DFT results

[r2SCAN] AgBO2 (silver metaborate) (space group #15), (001) surface plane, 7.6 Å film: electron affinity χ = 4.13 eV
[r2SCAN+rVV10] Cu2Cr3SbSe8 (space group #166), neutral Se vacancy defect (Vac_Se) (next to 3 Cr and 1 Cu), 28-atom cell: density of states within about 0.4 eV of the Fermi energy = 0.210 states/eV per atom, spin polarization around the Fermi energy = 21.38 %, net μ_spin per cell = 17.71 Bohr magnetons, largest atomic spin magnetic moment = 3.211 Bohr magnetons
[r2SCAN] TiCoCuAl intermetallic (space group #216), Hf substituting for Ti (Hf_Ti), 1 in 8: density of states within about 0.4 eV of the Fermi energy = 0.713 states/eV per atom
[PBEsol] La8Ag6CuAu (space group I4/mmm): average volume per atom = 25.9 A^3/atom
[HSE06] Mg4NiO5 (space group C2/m), (100) surface, 12.8 Å film: calculated band gap = 0.45 eV
[HISS] VOF (vanadium(III) oxyfluoride) (space group #92), (001) surface plane, 12.1 Å film: ionization potential (IP) = 6.17 eV
[HSE06] Ga3Al2B3P8 (space group #16), Si substituting for Ga (Si_Ga) (site 2 of 2), 1 in 6: calculated maximum bandgap in the neighbourhood of the Fermi energy = 1.283 eV, calculated occupied-unoccupied gap = 0.000 eV
[SCAN+rVV10] gadolinium yttrium scandium oxide Gd3YSc4O12 (space group #6) (remark: doubtful: it includes the strain energy of another functional's geometry): mixing energy relative to GdScO3 and YScO3 in the Pnma structure = 0.351 meV/atom